First-principles data

formula & symmetry & case & theory & volume [Å³ per atom] \\
\hline
Al₂NiPt & No. 4 & biaxially strained by -0.8% in the (010) plane & PBE & 13.6 \\